DFT results

AM05 predicts that gamma-MoC (P-6m2) (+3% biaxial strain in the (10-10) plane) has a density of electronic states g(E) within roughly 0.2 eV on either side of the Fermi level of 0.231 states/eV per atom and a mean Fermi speed of 5.115 10⁵ m/s.
GGA-PBEsol predicts that tetragonal Au2Cu2InSn (I4mm) has a density of electronic states g(E) within roughly 0.2 eV on either side of the Fermi level of 0.285 states/eV per atom.
LDA gives A15 Nb3Sn (Pm-3n) a density of electronic states g(E) within roughly 0.2 eV on either side of the Fermi level of 1.458 states/eV per atom.
LDA gives orthorhombic Ba2Pd3Ga (Pmm2) a density of electronic states g(E) within roughly 0.2 eV on either side of the Fermi level of 0.482 states/eV per atom.